Compound	Symmetry	Theory	Net magnetic moment [μB/atom]
Nb-Mn-Fe compound Nb4Mn3Fe	Pmmm	r2SCAN	0.1